DFT results

GGA-PBEsol gives triclinic Mn6PdPt3Ni4 [P1] (remark: not the ground state) a density of states within about 0.4 eV of the Fermi energy of 1.026 states/eV per atom, a spin polarisation near the Fermi level of -6.29 % and a maximum local spin moment of 3.569 Bohr magnetons.
GW (G0W0 from r2SCAN) predicts that PbZn5S4Te2 [R3] has a computed minimum direct band gap of 3.160 eV and a median optical excitation energy of 6.072 eV.